Task: estimate the DD-RSH-CAM result for Ag₂GeS₂Se₂Sr [No. 5].
Answer: calculated min. direct gap 1.679 eV

Task: estimate the r²SCAN result for Ba₃SeTe₂ [No. 71].
Answer: hole eff. mass (directional harmonic avg.) 0.466 mₑ